Computed values

With r²SCAN+rVV10, we obtain for Ru replacing Nb (Ru_Nb) in fergusonite LaNbO₄ (C2/c) (25% Ru doping) a net magnetic moment of the simulation cell (spin only) of 1 μ_B and a maximum spin magnetic moment on a single atom of 0.544 μ_B.

Calculations on Ag substituting for Hg (next to 2 Se and 2 Te) in CdHg2SeTe2 (C2) (1 in 10) with DFT (r2SCAN) (remark: doubtful) yield a net magnetic moment of the simulation cell (spin only) of 0.232 μ_B and a maximum spin magnetic moment on a single atom of 0.021 μ_B.

With MVS, we obtain for a neutral Cr-on-Co antisite in MgCoCrS4 (Imma) (28-atom cell) a net magnetic moment of the simulation cell (spin only) of 14.98 μ_B and a maximum spin magnetic moment on a single atom of 3.076 μ_B.

Calculations on Ir replacing Mg (Ir_Mg) in antifluorite Mg₂Ge (1 in every 32 substituted) with vdW-DF2 (remark: doubtful: the moment doesn't fit the electron count, so bands are partly filled on this k-mesh) yield a net magnetic moment of the simulation cell (spin only) of 1.815 μ_B and a maximum spin magnetic moment on a single atom of 0.653 μ_B.

Calculations on a neutral missing F atom (V_F) in HfAsO₄F (C2/m) (28-atom simulation cell) with DFT (PBEsol) yield a net magnetic moment of the simulation cell (spin only) of 1 μ_B and a maximum spin magnetic moment on a single atom of 0.175 μ_B.

Calculations on La replacing Ca (La_Ca) in Ca₂NI (P6₃/mmc) (1 in every 16 substituted) with DFT (r2SCAN) (remark: doubtful) yield a net magnetic moment of the simulation cell (spin only) of 0.333 μ_B and a maximum spin magnetic moment on a single atom of 0.029 μ_B.

With DFT (PBEsol), we obtain for Pt replacing Rh (Pt_Rh) in a sheet of RhAlCl₆ (1 in every 4 substituted) a net magnetic moment of the simulation cell (spin only) of 1 μ_B and a maximum spin magnetic moment on a single atom of 0.484 μ_B.

With r²SCAN+rVV10, we obtain for a neutral missing O atom (V_O) in MnPd₂O₆ (P-31m) (27-atom simulation cell) a net magnetic moment of the simulation cell (spin only) of 9 μ_B and a maximum spin magnetic moment on a single atom of 2.681 μ_B.

Calculations on F substituting for O (2-fold site) in Ba5Cr5O14 (P-3m1) (1 in 14) with DFT (PBEsol) (remark: not the ground state) yield a net magnetic moment of the simulation cell (spin only) of 11 μ_B and a maximum spin magnetic moment on a single atom of 2.079 μ_B.

Calculations on H replacing O (H_O) in BaMnCO₃F₂ (P6₃/m) (1 in every 18 substituted) with r²SCAN+rVV10 yield a net magnetic moment of the simulation cell (spin only) of 31 μ_B and a maximum spin magnetic moment on a single atom of 4.316 μ_B.

Calculations on Na substituting for Mg (site 2 of 2) in MgBiO3 (R3) (1 in 8) with DFT (LDA) yield a net magnetic moment of the simulation cell (spin only) of 0.977 μ_B and a maximum spin magnetic moment on a single atom of 0.139 μ_B.

With PBEsol+U, we obtain for Zn replacing Nb (Zn_Nb) in trigonal LiNbO₃ (1 in every 8 substituted) a net magnetic moment of the simulation cell (spin only) of 3 μ_B and a maximum spin magnetic moment on a single atom of 0.638 μ_B.

With DFT (PBEsol), we obtain for a neutral missing N atom (V_N) (site 7 of 8) in ordered In₀.₁₂₅Ga₀.₂₅Al₀.₆₂₅N (P3m1) (64-atom simulation cell) (remark: doubtful) a net magnetic moment of the simulation cell (spin only) of 0.500 μ_B and a maximum spin magnetic moment on a single atom of 0.027 μ_B.

Calculations on Ni substituting for Cu in chalcopyrite CuAlSe2 (I-42d) (25% Ni) with DFT (PBEsol) yield a net magnetic moment of the simulation cell (spin only) of 1 μ_B and a maximum spin magnetic moment on a single atom of 0.665 μ_B.

Calculations on a neutral N vacancy (site 6 of 6) in ScAlN2 (Pmm2) (48-atom cell) with DFT (r2SCAN) (remark: doubtful) yield a net magnetic moment of the simulation cell (spin only) of 0.260 μ_B and a maximum spin magnetic moment on a single atom of 0.022 μ_B.

With rVV10, we obtain for Sn replacing Mo (Sn_Mo) in 2H-MoTe₂ (1 in every 8 substituted) (remark: doubtful) a net magnetic moment of the simulation cell (spin only) of 0.278 μ_B and a maximum spin magnetic moment on a single atom of 0.178 μ_B.

With SCAN, we obtain for a neutral Mn-on-Fe antisite (next to 2 Mn and 6 Si) in MnFeSi (P3m1) (36-atom cell) (remark: not the ground state; doubtful: the run may have ended in a false, metastable or unconverged electronic or spin state) a net magnetic moment of the simulation cell (spin only) of 15 μ_B and a maximum spin magnetic moment on a single atom of 2.598 μ_B.

Calculations on Ag replacing Na (Ag_Na) (site 1 of 2) in Na₂Te₂O₇ (Imma) (1 in every 8 substituted) with DFT (PBEsol) (remark: doubtful) yield a net magnetic moment of the simulation cell (spin only) of 0.111 μ_B and a maximum spin magnetic moment on a single atom of 0.060 μ_B.

With WC, we obtain for a neutral missing Cr atom (V_Cr) in AuCr₄GaS₈ (F-43m) (28-atom simulation cell) (remark: not the ground state) a net magnetic moment of the simulation cell (spin only) of 17.99 μ_B and a maximum spin magnetic moment on a single atom of 3.013 μ_B.

With r²SCAN+D3(BJ)-ATM, we obtain for Ag replacing Cd (Ag_Cd) in Pt₃CdO₆ (Cmmm) (1 in every 4 substituted) (remark: doubtful: the moment doesn't fit the electron count, so bands are partly filled on this k-mesh) a net magnetic moment of the simulation cell (spin only) of 0.555 μ_B and a maximum spin magnetic moment on a single atom of 0.196 μ_B.

With DFT (r2SCAN), we obtain for Cu replacing Zn (Cu_Zn) (site 4 of 6) in Zn₆S₃Se₂Te (P3m1) (1 in every 18 substituted) (remark: doubtful) a net magnetic moment of the simulation cell (spin only) of 0.251 μ_B and a maximum spin magnetic moment on a single atom of 0.145 μ_B.

Calculations on Ni replacing Li (Ni_Li) in LiNbO3-type LiTaO₃ (1 in every 8 substituted) with r²SCAN+rVV10 (remark: doubtful: the moment doesn't fit the electron count, so bands are partly filled on this k-mesh) yield a net magnetic moment of the simulation cell (spin only) of 1.106 μ_B and a maximum spin magnetic moment on a single atom of 1.405 μ_B.

With DFT (PBEsol), we obtain for Ti substituting for Y in YAlO3 (R-3c) (1 in 8) a net magnetic moment of the simulation cell (spin only) of 1 μ_B and a maximum spin magnetic moment on a single atom of 0.786 μ_B.

With DFT (r2SCAN), we obtain for a neutral missing As atom (V_As) in ordered In₀.₂₅Ga₀.₅Al₀.₂₅As (I-42m) (32-atom simulation cell) (remark: doubtful) a net magnetic moment of the simulation cell (spin only) of 0.333 μ_B and a maximum spin magnetic moment on a single atom of 0.041 μ_B.

With r²SCAN+D4, we obtain for a neutral missing Tl atom (V_Tl) in Fr₂NaTlF₆ (Fm-3m) (40-atom simulation cell) a net magnetic moment of the simulation cell (spin only) of 3 μ_B.

With r²SCAN+rVV10, we obtain for Co replacing Si (Co_Si) (site 1 of 2) in FeSi₂ (Cmce) (1 in every 16 substituted) a net magnetic moment of the simulation cell (spin only) of 5 μ_B and a maximum spin magnetic moment on a single atom of 1.800 μ_B.

With DFT (PBEsol), we obtain for a neutral missing Al atom (V_Al) (site 2 of 2) in Ga₄Al₂N₃P₃ (P2) (24-atom simulation cell) (remark: doubtful) a net magnetic moment of the simulation cell (spin only) of 0.172 μ_B and a maximum spin magnetic moment on a single atom of 0.024 μ_B.

With DFT (LDA), we obtain for vanadium replacing Pt in CaF2-type PtAl₂ (1 in every 8 substituted) (remark: doubtful: the result may owe much to the strain of another method's geometry) a net magnetic moment of the simulation cell (spin only) of 2.208 μ_B and a maximum spin magnetic moment on a single atom of 1.517 μ_B.

With DFT (r2SCAN), we obtain for La replacing vanadium (La_V) in zircon-type ScVO₄ (I4₁/amd) (12.5% La doping) a net magnetic moment of the simulation cell (spin only) of 0.000 μ_B and a maximum spin magnetic moment on a single atom of 0.000 μ_B.

With AM05, we obtain for Sn replacing Sb (Sn_Sb) in Rb₃SbF₆ (R3) (1 in every 4 substituted) a net magnetic moment of the simulation cell (spin only) of 1 μ_B and a maximum spin magnetic moment on a single atom of 0.395 μ_B.

With DFT (r2SCAN), we obtain for Sr substituting for La (site 2 of 2) in La2W2O9 (P-1) (1 in 4) a net magnetic moment of the simulation cell (spin only) of 1 μ_B and a maximum spin magnetic moment on a single atom of 0.515 μ_B.

With DFT (r2SCAN), we obtain for Sb replacing Cd (Sb_Cd) in ordered Mg₀.₅Cd₀.₂₅Zn₀.₂₅Te (I-42m) (1 in every 4 substituted) (remark: doubtful) a net magnetic moment of the simulation cell (spin only) of 0.500 μ_B and a maximum spin magnetic moment on a single atom of 0.212 μ_B.